Simulation summary

* neutral He atom interacting with a neutral Ni atom in vacuum, pair energy minus the sum of the isolated-atom energies, lowest state found: scalar-relativistic Hartree-Fock (remark: not checked against measurements) interaction energy ΔE_int at 2 Å 0.789 eV, interaction energy ΔE_int at 2.2 Å 0.529 eV, interaction energy ΔE_int at 2.4 Å 0.349 eV, interaction energy ΔE_int at 2.6 Å 0.226 eV, interaction energy ΔE_int at 2.8 Å 0.144 eV
* alpha-quartz SiO2 (space group P3221), interstitial C, charge 0, C1 symmetry, local vibrational mode: the highest of 2, mainly a stretch of O-C: r2SCAN fraction of the mode's kinetic energy localized on the defect's C atom 0.56, modal KE fraction (O neighbour, 1.23 Å from defect C) 0.44, inclination to the c axis of the motion of the carbon atom in the defect 78 deg
* monoclinic (P21/c) Hf0.5Zr0.5O2 with In on 12.5% of the cation sites and compensating vacancies on 3.12% of the O sites, stress-free, one quasi-random Hf14Zr14In4O62 cell: LDA mean static relative permittivity at constant strain 17.7, lowest principal static dielectric constant at constant strain 15.2, ε_2^S (static, ε_1^S ≤ ε_2^S ≤ ε_3^S, principal values) 17.9, highest principal component of the static clamped-strain permittivity 19.9
* gas-phase dissociation AlH2(NHtBu) → AlH(NHtBu) + H: r2SCAN-D4//ωB97X-D3(BJ) (remark: not checked against measurements) bond dissociation energy (BDE) at 0 K 3.44 eV
* GdScO3 perovskite, (001)-oriented film under -3% biaxial strain, space group P21/m, pseudocubic setting with a ≤ b: PBEsol (remark: the same calculation in r2SCAN+rVV10 missed its lab check; r2SCAN+rVV10 missed a lab check of how strain shifts anatase's soft mode) wavenumber of the soft transverse optical phonon polarised along a 173 cm-1, soft-mode frequency (E ∥ b) 71 cm-1, soft-mode wavenumber along c 84 cm-1, soft-mode fraction of the ionic dielectric constant along a 0.17, fractional soft-mode contribution to ε_ion along b 0.31, soft-mode share of the c-axis lattice permittivity 0.22
* neutral Ag atom interacting with a neutral W atom in vacuum, lowest unrestricted SCF solution located: scalar-relativistic r2SCAN (remark: spin-contaminated, so the true ground state's may differ) 2M_S at R = 0.4 Å 1, 2M_S at R = 0.7 Å 3
* amorphous InGaZnO_x (In/Ga/Zn molar ratio 1/1/2), Ga atom (neighbours O at 1.80, 1.81, 1.86 and 1.94 Å; nearest metal Zn at 3.16 Å; 2.41 Å from the defect) at interstitial H (charge +1; as a hydroxyl; nearest metals Ga at 2.4 Å, Zn at 2.5 Å, Zn at 2.6 Å, Zn at 2.8 Å and Ga at 2.9 Å): r2SCAN (remark: such values missed their lab check; a learned potential made the glass) nuclear quadrupole coupling constant C_Q of ⁷¹Ga -22.2 MHz, quadrupolar asymmetry parameter η_Q 0.71
* the Σ19 (331)[1-10] symmetric tilt grain boundary in bcc W: PBEsol + Landauer transport (remark: the same calculation in r2SCAN missed its lab check) specific resistance (resistance × area) 1.37 fΩ m², mean reflection coefficient for electrons 55.3 %, Landauer conductance per unit area 0.4045 ×10¹⁵ S/m²